Computed values

We ran HSE06 hybrid DFT on In2GeTe [I-42d] (carriers: electrons) and found that its m$_{e}$* (HSE06, lightest direction) is 0.03 m_0, its HSE06 electron effective mass along the heaviest direction is 0.04 m_0, its assured HSE06 electron DOS effective mass is 0.03 m_0, its electron Fermi-surface complexity factor calculated with the HSE06 hybrid functional is 0.8, its assured n-type complexity factor calculated with the HSE06 hybrid functional is 0.8 and its minimum same-k energy spacing from the lowest conduction band to the next near the conduction band minimum in HSE06 is 1.18 eV.
We ran r²SCAN+rVV10 on Cu2MgSnS4 [I-42m] (remark: without LO-TO splitting) and found that its top zone-centre optical mode is 375 cm-1.
We ran r2SCAN meta-GGA on GaLi$_{4}$SbO$_{6}$ [C2] and found that its ΔH$_{f}$ is -2.09 eV per atom.
We ran HSE06 hybrid DFT on BiO$_{5}$P [P2$_{1}$2$_{1}$2$_{1}$] (temperature: 300) and found that its lattice thermal conductivity (LTC) along the highest-LTC direction, HSE06-BTE, 300 K is 5.04 W m⁻¹ K⁻¹, its average isotopically pure lattice thermal conductivity at room temperature (BTE, HSE06) is 3.67 W m⁻¹ K⁻¹, its relative contribution of four-phonon processes to the scattering of heat-carrying modes at room temperature, from the Boltzmann transport equation with HSE06 is 12.7 %, its phonon mean free path at which the normalized cumulative κ$_{L}$ reaches 0.5 (BTE with HSE06, T = 300 K) is 35.7 nm, its phonon thermal conductivity along a at room temperature from the BTE with HSE06 force constants is 5.04 W m⁻¹ K⁻¹ and its lattice thermal conductivity κ$_{b}$ at room temperature from HSE06 BTE calculations is 2.54 W m⁻¹ K⁻¹.
We ran r2SCAN meta-GGA on Mg$_{3}$TeSe$_{2}$ [C2/c] (temperature: 300, grain: 20) and found that its r2SCAN Boltzmann-transport lattice thermal conductivity κ$_{l}$ along the best-conducting direction at room temperature is 1.96 W m⁻¹ K⁻¹, its direction-averaged phonon thermal conductivity of the isotopically pure crystal at room temperature from the Boltzmann transport equation with r2SCAN is 1.82 W m⁻¹ K⁻¹, its fractional four-phonon contribution to the inverse lifetime of heat-carrying phonons at room temperature from Boltzmann transport theory at the r2SCAN level is 14.5 %, its phonon MFP at 50% of cumulative κ$_{L}$ at room temperature from the Boltzmann transport equation with r2SCAN is 18.7 nm, its lattice thermal conductivity κ$_{a}$ at room temperature from r2SCAN BTE calculations is 1.91 W m⁻¹ K⁻¹ and its κ$_{L}$ along b at room temperature (r2SCAN, phonon BTE) is 1.68 W m⁻¹ K⁻¹.
We ran r2SCAN meta-GGA on the (20-1) surface of MnFeB [C2/m] and found that its WF is 4.61 eV.
When wurtzite MgSe [P63mc] is calculated with r²SCAN with independent particles and HSE06's gap, where absorption reaches 1 per μm, the E(α = 1 μm⁻¹) is 3.76 eV.
When δ-Y$_{2}$S$_{3}$ [P2$_{1}$/m] is calculated with r2SCAN meta-GGA, the G is 34 GPa and the Young's modulus is 87 GPa.